Relaxed structures from a DFT study of Si on P's site at the P core of the perfect 60° dislocation in GaP (F-43m)

They can include metastable forms and reference structures, such as a clean host or a free molecule. Learned potentials proposed many of the starting structures, and made any amorphous part.

The defect in the dipole's cell (Ga288P287Si, charge +1), relaxed in r2SCAN:
576
Lattice="18.2202 -18.9769 -0.8794 21.7806 18.9769 0.4988 0 0 15.4207" pbc="T T T"
P 23.847 -0.41 -0.212
P 22.12 -3.558 0.012
Ga 17.634 -2.763 -0.008
Ga 24.337 -2.752 0.016
P 20.069 -6.718 0.147
Ga 22.286 -5.926 0.133
P 15.482 -3.604 0.074
Ga 11.168 -3.02 0.099
P 19.853 -16.206 0.191
Ga 15.506 -15.425 0.243
Ga 22.143 -15.407 0.198
P 22.302 -13.033 0.223
Ga 17.87 -12.251 0.243
P 17.91 -9.888 0.242
P 24.62 -9.869 0.224
Ga 20.126 -9.086 0.205
P 26.879 -6.64 0.2
Ga 15.645 -5.96 0.196
P 29.166 -3.288 0.183
P 15.656 -13.067 0.298
Ga 24.577 -12.268 0.252
Ga 26.874 -9.064 0.267
Ga 29.133 -5.751 0.263
Ga 13.538 -9.154 0.353
P 13.491 -6.828 0.352
P 11.334 -9.907 0.476
Ga 31.623 -2.632 0.473
Ga 9.118 -6.108 0.563
P 38.899 -0.42 0.634
P 6.894 -6.769 0.675
P 9.078 -3.788 0.66
P 32.251 -0.311 0.705
Ga 34.564 0.423 0.665
Ga 4.981 -2.741 0.835
P 35.063 2.756 0.802
Ga 33.122 6.757 0.918
P 5.581 -0.436 1.01
Ga 1.178 0.427 1.013
Ga 30.905 3.808 0.962
P 30.896 6.103 1.018
Ga 7.926 0.376 1.096
Si 8.514 2.683 1.121
P 28.748 3.003 1.118
Ga 28.675 9.886 1.114
P 10.896 5.807 1.241
Ga 26.501 6.81 1.196
P 13.139 9.105 1.246
P 26.468 9.137 1.211
Ga 10.877 3.351 1.303
P 24.34 5.955 1.311
Ga 13.125 6.686 1.305
P 19.875 9.084 1.336
Ga 15.393 9.89 1.314
Ga 22.091 9.887 1.308
P 22.148 12.249 1.334
P 15.455 12.28 1.315
Ga 24.362 13.067 1.292
P 15.626 2.748 1.444
Ga 24.465 3.605 1.371
P 17.696 5.923 1.374
Ga 19.914 6.718 1.365
Ga 17.726 13.041 1.355
P 17.922 15.408 1.413
P 24.537 15.425 1.369
Ga 20.208 16.216 1.419
P 13.794 -0.484 1.534
P 22.316 2.758 1.464
Ga 17.845 3.555 1.459
Ga 15.982 0.395 1.595
P 20.526 -0.414 1.699
P 27.156 -0.336 1.713
Ga 22.696 0.413 1.678
P 18.759 -3.566 1.941
Ga 20.948 -2.761 1.91
P 25.572 -3.506 1.987
Ga 14.327 -2.804 1.955
Ga 27.828 -2.651 2.039
Ga 29.07 0.87 1.967
Ga 18.786 -15.405 2.125
Ga 21.198 -12.243 2.149
P 21.245 -9.869 2.136
Ga 23.485 -9.081 2.141
P 16.749 -6.738 2.126
P 23.447 -6.699 2.077
Ga 18.94 -5.928 2.065
Ga 25.684 -5.89 2.104
P 12.207 -3.655 2.142
P 16.542 -16.236 2.157
P 18.956 -13.04 2.164
Ga 14.604 -12.255 2.238
P 27.997 -9.903 2.215
Ga 16.814 -9.095 2.172
P 30.267 -6.606 2.221
Ga 12.356 -6 2.245
P 14.625 -9.916 2.265
Ga 10.227 -9.152 2.414
Ga 32.558 -5.88 2.358
P 32.716 -3.493 2.407
P 10.198 -6.838 2.468
Ga 35.066 -2.751 2.466
Ga 5.848 -5.968 2.634
P 35.579 -0.417 2.581
Ga 37.868 0.4 2.571
P 5.941 -3.63 2.73
Ga 8.148 -2.963 2.685
Ga 31.363 0.691 2.673
Ga 34.101 3.639 2.748
P 34.178 5.967 2.825
P 2.239 -0.396 2.921
Ga 4.541 0.425 2.943
P 31.898 2.963 2.859
P 8.786 -0.718 3.017
P 5.006 2.763 3.009
Ga 7.369 3.492 3.041
Ga 29.805 6.838 2.966
P 29.775 9.149 3.02
Ga 27.65 3.764 3.066
P 7.458 5.896 3.082
P 27.61 6.075 3.106
Ga 9.742 6.642 3.139
P 12.197 2.649 3.249
Ga 23.23 6.741 3.242
P 16.523 9.09 3.249
P 23.187 9.095 3.227
Ga 12.007 9.936 3.154
Ga 25.381 9.913 3.155
P 25.418 12.254 3.201
P 25.571 2.808 3.305
Ga 14.419 3.52 3.343
P 14.308 5.905 3.252
P 21.039 5.927 3.296
Ga 16.545 6.71 3.289
Ga 18.762 9.875 3.264
P 18.828 12.245 3.279
Ga 21.069 13.046 3.272
P 21.269 15.408 3.335
Ga 23.516 16.246 3.314
Ga 12.63 0.299 3.404
P 19.001 2.758 3.41
Ga 21.189 3.566 3.377
P 17.163 -0.414 3.574
P 23.846 -0.408 3.645
Ga 19.35 0.404 3.577
Ga 25.978 0.484 3.595
Ga 17.603 -2.755 3.833
P 15.447 -3.592 3.906
P 22.118 -3.555 3.866
Ga 24.336 -2.75 3.871
P 19.847 -16.208 4.049
Ga 22.131 -15.411 4.046
P 20.067 -6.715 4
Ga 15.629 -5.945 4.042
Ga 22.285 -5.924 3.987
P 29.165 -3.289 4.038
Ga 15.505 -15.425 4.095
P 15.657 -13.068 4.149
P 22.3 -13.035 4.079
Ga 24.571 -12.26 4.108
Ga 17.869 -12.248 4.095
P 17.91 -9.885 4.095
P 24.619 -9.864 4.085
Ga 20.125 -9.083 4.058
Ga 26.875 -9.066 4.123
P 26.879 -6.642 4.057
Ga 29.132 -5.752 4.119
P 10.686 -0.682 4.134
Ga 13.522 -9.113 4.184
P 13.459 -6.775 4.162
Ga 11.194 -2.945 4.167
P 11.327 -9.89 4.321
Ga 31.622 -2.632 4.327
Ga 9.106 -6.138 4.435
P 6.885 -6.785 4.539
P 38.91 -0.422 4.485
Ga 34.561 0.423 4.517
P 9.109 -3.85 4.557
P 32.249 -0.312 4.558
Ga 4.994 -2.742 4.689
P 35.062 2.755 4.655
Ga 30.906 3.813 4.816
Ga 33.121 6.77 4.768
P 5.549 -0.426 4.887
Ga 7.894 0.33 4.923
Ga 1.197 0.423 4.856
P 30.896 6.109 4.871
P 8.489 2.655 5.001
P 28.749 3.006 4.971
Ga 28.668 9.877 4.972
Ga 10.905 3.337 5.124
P 10.88 5.787 5.091
Ga 26.498 6.806 5.051
P 13.133 9.093 5.101
P 26.462 9.131 5.067
Ga 24.368 13.069 5.146
Ga 24.461 3.603 5.226
P 17.697 5.924 5.229
P 24.336 5.952 5.166
Ga 13.124 6.669 5.156
Ga 19.915 6.72 5.22
P 19.877 9.085 5.191
Ga 15.389 9.883 5.168
Ga 22.093 9.889 5.162
P 15.453 12.274 5.17
P 22.152 12.25 5.189
Ga 17.725 13.038 5.209
P 24.546 15.426 5.223
P 15.632 2.741 5.3
P 22.311 2.757 5.319
Ga 17.844 3.556 5.318
P 17.923 15.406 5.267
Ga 20.211 16.215 5.272
P 13.863 -0.493 5.414
P 20.507 -0.413 5.547
Ga 16.015 0.388 5.478
Ga 22.683 0.41 5.529
P 27.158 -0.335 5.567
P 18.745 -3.563 5.783
P 25.572 -3.505 5.841
Ga 14.349 -2.802 5.829
Ga 20.935 -2.759 5.758
Ga 29.072 0.872 5.82
P 23.445 -6.694 5.931
Ga 18.932 -5.925 5.914
Ga 27.828 -2.651 5.894
P 16.538 -16.237 6.01
Ga 18.778 -15.402 5.977
P 18.952 -13.038 6.016
Ga 21.192 -12.238 5.999
P 21.243 -9.866 5.989
Ga 16.809 -9.09 6.021
Ga 23.481 -9.074 5.995
P 16.74 -6.734 5.97
Ga 25.684 -5.889 5.959
Ga 14.6 -12.247 6.081
P 14.616 -9.905 6.094
P 27.996 -9.914 6.071
P 30.265 -6.612 6.076
Ga 12.376 -6.053 6.123
P 12.267 -3.735 6.073
Ga 32.555 -5.883 6.212
Ga 10.228 -9.167 6.277
P 10.204 -6.861 6.333
P 32.713 -3.496 6.261
Ga 35.062 -2.753 6.318
P 35.575 -0.419 6.431
Ga 37.862 0.399 6.415
Ga 5.846 -5.968 6.491
Ga 8.153 -2.964 6.529
Ga 31.364 0.692 6.527
P 5.943 -3.627 6.592
Ga 34.101 3.641 6.599
P 31.899 2.964 6.712
P 34.176 5.97 6.673
P 2.226 -0.396 6.786
Ga 4.522 0.419 6.811
Ga 29.804 6.832 6.822
P 8.795 -0.703 6.91
P 5.008 2.757 6.856
Ga 7.36 3.472 6.91
Ga 27.65 3.761 6.92
P 7.463 5.873 6.924
P 29.774 9.141 6.876
P 27.609 6.071 6.961
Ga 9.746 6.628 6.997
Ga 12.006 9.928 7.009
Ga 25.38 9.912 7.011
P 12.171 2.621 7.098
P 14.302 5.893 7.107
Ga 16.542 6.703 7.143
Ga 23.229 6.74 7.098
P 16.519 9.084 7.104
P 23.186 9.094 7.082
Ga 18.76 9.872 7.118
P 18.827 12.242 7.133
P 25.417 12.254 7.058
Ga 21.069 13.045 7.126
Ga 12.622 0.266 7.241
P 25.57 2.807 7.158
Ga 14.41 3.506 7.184
Ga 21.189 3.566 7.234
P 21.038 5.926 7.152
P 21.27 15.407 7.189
Ga 23.519 16.242 7.167
P 19.001 2.755 7.266
Ga 19.359 0.403 7.446
Ga 25.976 0.483 7.447
P 17.178 -0.42 7.453
P 23.843 -0.409 7.494
P 22.114 -3.553 7.714
Ga 17.621 -2.761 7.696
Ga 24.333 -2.751 7.722
P 20.064 -6.714 7.849
Ga 22.28 -5.92 7.838
P 15.47 -3.601 7.772
P 19.845 -16.204 7.896
Ga 15.501 -15.424 7.946
Ga 22.129 -15.398 7.896
P 22.294 -13.027 7.928
Ga 17.866 -12.248 7.948
P 17.906 -9.885 7.944
P 24.618 -9.869 7.931
Ga 20.121 -9.083 7.91
P 26.878 -6.644 7.91
Ga 15.64 -5.955 7.902
P 29.165 -3.29 7.893
P 15.653 -13.066 7.995
Ga 24.567 -12.265 7.954
Ga 13.536 -9.153 8.041
Ga 26.874 -9.068 7.976
P 13.486 -6.828 8.021
Ga 29.132 -5.755 7.973
Ga 11.196 -2.97 8.021
P 10.695 -0.701 8.035
P 11.333 -9.911 8.177
Ga 31.622 -2.633 8.181
Ga 9.105 -6.145 8.288
P 38.887 -0.421 8.336
P 6.884 -6.791 8.393
P 9.104 -3.853 8.412
P 32.25 -0.311 8.412
Ga 34.563 0.423 8.371
Ga 4.989 -2.748 8.546
P 35.059 2.757 8.508
Ga 33.122 6.755 8.623
Ga 1.16 0.429 8.702
Ga 30.905 3.806 8.67
P 30.896 6.101 8.725
P 5.534 -0.428 8.761
Ga 7.886 0.31 8.817
P 28.748 3 8.825
Ga 28.667 9.871 8.826
P 8.487 2.633 8.855
Ga 26.498 6.804 8.906
P 26.461 9.128 8.922
Ga 10.902 3.317 8.98
P 10.879 5.772 8.953
P 24.337 5.951 9.02
Ga 13.123 6.661 9.012
P 13.131 9.085 8.958
P 19.873 9.081 9.046
Ga 15.387 9.878 9.023
Ga 22.09 9.886 9.017
P 22.148 12.247 9.044
P 15.45 12.27 9.025
Ga 24.363 13.065 9.001
Ga 24.464 3.602 9.081
P 17.692 5.916 9.084
Ga 19.911 6.715 9.075
Ga 17.721 13.035 9.063
P 17.916 15.404 9.12
P 24.541 15.423 9.082
Ga 20.201 16.213 9.121
P 15.617 2.727 9.152
P 22.316 2.756 9.173
Ga 17.836 3.547 9.17
P 13.83 -0.514 9.307
Ga 16 0.372 9.343
P 20.525 -0.416 9.404
P 27.155 -0.337 9.42
Ga 22.695 0.41 9.385
P 18.763 -3.569 9.642
Ga 20.949 -2.762 9.616
P 25.57 -3.506 9.693
Ga 14.37 -2.817 9.693
Ga 27.826 -2.652 9.748
Ga 29.071 0.867 9.673
Ga 18.778 -15.403 9.831
P 21.24 -9.865 9.842
Ga 23.478 -9.073 9.844
P 16.752 -6.744 9.827
P 23.442 -6.693 9.781
Ga 18.941 -5.931 9.772
Ga 25.682 -5.89 9.812
P 16.536 -16.233 9.863
P 18.95 -13.038 9.87
Ga 14.606 -12.265 9.939
Ga 21.19 -12.238 9.858
P 27.994 -9.912 9.924
Ga 16.815 -9.1 9.879
P 30.265 -6.612 9.931
P 12.3 -3.801 9.887
P 14.627 -9.929 9.953
Ga 12.389 -6.117 9.964
Ga 10.229 -9.19 10.127
Ga 32.555 -5.883 10.067
P 32.714 -3.495 10.116
P 10.205 -6.885 10.18
Ga 35.063 -2.752 10.174
Ga 5.843 -5.979 10.344
P 35.575 -0.417 10.289
Ga 37.863 0.402 10.277
P 5.937 -3.636 10.449
Ga 8.154 -3.004 10.393
Ga 31.363 0.689 10.382
Ga 34.1 3.636 10.457
P 34.177 5.963 10.532
P 2.176 -0.394 10.627
Ga 4.441 0.441 10.634
P 31.898 2.961 10.569
P 4.989 2.768 10.703
Ga 7.341 3.497 10.747
Ga 29.803 6.822 10.676
P 29.772 9.13 10.729
Ga 27.65 3.755 10.775
P 7.454 5.89 10.772
P 27.607 6.065 10.816
P 8.763 -0.739 10.876
Ga 9.74 6.632 10.851
P 23.184 9.093 10.937
Ga 12.005 9.928 10.864
Ga 25.377 9.908 10.865
P 25.412 12.25 10.913
P 12.156 2.608 10.98
P 25.57 2.804 11.014
Ga 14.414 3.499 11.045
P 14.298 5.885 10.965
P 21.038 5.925 11.006
Ga 16.541 6.697 10.999
Ga 23.229 6.739 10.952
P 16.516 9.079 10.959
Ga 18.757 9.868 10.973
P 18.821 12.238 10.988
Ga 21.061 13.042 10.979
P 21.252 15.405 11.04
Ga 23.493 16.241 11.012
P 19.005 2.753 11.117
Ga 21.192 3.565 11.086
Ga 12.723 0.298 11.202
P 17.199 -0.425 11.3
Ga 19.376 0.402 11.296
Ga 25.979 0.48 11.304
P 23.847 -0.411 11.352
P 15.493 -3.614 11.624
P 22.119 -3.558 11.574
Ga 17.641 -2.766 11.551
Ga 24.337 -2.753 11.58
P 20.068 -6.718 11.71
Ga 22.285 -5.926 11.697
P 29.165 -3.288 11.747
P 19.84 -16.204 11.751
Ga 15.505 -15.425 11.807
Ga 22.123 -15.401 11.761
P 22.295 -13.028 11.784
Ga 17.868 -12.251 11.807
Ga 24.563 -12.246 11.81
P 17.908 -9.888 11.805
P 24.615 -9.855 11.78
Ga 20.124 -9.086 11.77
Ga 26.873 -9.063 11.831
P 26.878 -6.64 11.764
Ga 15.65 -5.97 11.758
Ga 29.132 -5.752 11.827
Ga 11.242 -3.213 11.85
P 15.655 -13.067 11.86
Ga 13.543 -9.178 11.895
P 13.501 -6.857 11.871
P 10.775 -0.907 11.891
P 11.333 -9.912 12.036
Ga 31.622 -2.632 12.037
Ga 9.101 -6.205 12.14
P 6.873 -6.812 12.246
P 38.893 -0.42 12.198
Ga 34.563 0.423 12.229
P 9.094 -3.916 12.263
P 32.25 -0.311 12.269
Ga 4.95 -2.748 12.38
P 35.062 2.755 12.366
Ga 30.905 3.805 12.527
Ga 33.121 6.753 12.482
P 5.427 -0.409 12.564
Ga 1.17 0.429 12.576
Ga 7.684 0.375 12.635
P 30.895 6.101 12.582
P 8.437 2.655 12.677
P 28.748 3.001 12.683
Ga 28.661 9.853 12.678
P 10.869 5.785 12.809
Ga 26.495 6.796 12.76
P 13.13 9.088 12.813
P 26.455 9.119 12.777
Ga 10.879 3.342 12.853
Ga 24.462 3.599 12.936
P 17.696 5.921 12.939
P 24.334 5.947 12.875
Ga 13.122 6.663 12.87
Ga 19.915 6.717 12.929
P 19.874 9.082 12.9
Ga 15.387 9.879 12.879
Ga 22.089 9.886 12.872
P 22.142 12.247 12.898
P 15.45 12.272 12.88
Ga 17.722 13.036 12.919
Ga 24.355 13.065 12.853
P 24.513 15.424 12.926
P 15.638 2.735 13.006
P 22.313 2.754 13.028
Ga 17.852 3.554 13.021
P 17.918 15.405 12.977
Ga 20.203 16.215 12.983
P 13.909 -0.502 13.175
Ga 16.069 0.391 13.196
Ga 22.695 0.409 13.241
P 20.524 -0.417 13.263
P 27.157 -0.337 13.278
P 18.763 -3.57 13.505
Ga 14.403 -2.831 13.538
Ga 20.951 -2.764 13.475
Ga 29.072 0.868 13.532
P 23.446 -6.698 13.641
Ga 18.942 -5.932 13.631
P 25.572 -3.506 13.551
Ga 27.828 -2.652 13.604
P 16.54 -16.235 13.723
Ga 18.784 -15.404 13.693
P 18.954 -13.04 13.729
Ga 21.196 -12.241 13.717
P 21.244 -9.868 13.701
Ga 16.815 -9.101 13.739
Ga 23.483 -9.08 13.706
P 16.752 -6.744 13.691
Ga 25.684 -5.89 13.669
P 12.365 -3.877 13.739
Ga 14.604 -12.257 13.803
P 14.623 -9.918 13.826
P 27.996 -9.902 13.778
P 30.266 -6.607 13.785
Ga 12.417 -6.182 13.828
Ga 32.557 -5.88 13.923
Ga 10.227 -9.189 13.991
P 10.212 -6.882 14.044
P 32.715 -3.493 13.972
Ga 35.064 -2.751 14.031
P 35.576 -0.417 14.146
Ga 37.864 0.401 14.137
Ga 5.822 -5.999 14.191
Ga 8.055 -3.025 14.185
P 10.669 -0.852 14.22
Ga 31.364 0.69 14.239
P 5.865 -3.662 14.282
Ga 34.102 3.637 14.314
P 31.899 2.962 14.425
P 34.178 5.965 14.39
P 8.534 -0.727 14.503
P 2.21 -0.394 14.499
Ga 4.495 0.442 14.541
Ga 29.802 6.825 14.534
P 4.999 2.772 14.555
Ga 7.357 3.511 14.628
Ga 27.649 3.758 14.632
P 7.451 5.911 14.612
P 29.771 9.133 14.587
P 27.607 6.068 14.672
Ga 9.737 6.643 14.719
Ga 12.007 9.936 14.72
Ga 25.372 9.9 14.72
P 12.184 2.683 14.835
P 14.307 5.905 14.82
Ga 23.228 6.736 14.808
P 16.521 9.088 14.815
P 23.18 9.088 14.792
Ga 18.762 9.874 14.829
P 18.826 12.243 14.844
P 25.396 12.239 14.765
Ga 21.066 13.045 14.837
P 25.569 2.805 14.87
Ga 14.436 3.523 14.896
Ga 21.192 3.566 14.943
P 21.037 5.925 14.862
Ga 16.547 6.709 14.854
P 21.262 15.408 14.9
Ga 23.507 16.246 14.881
Ga 12.66 0.376 14.96
P 19.005 2.756 14.975
P 17.201 -0.42 15.167
Ga 19.378 0.406 15.158
Ga 25.979 0.482 15.16
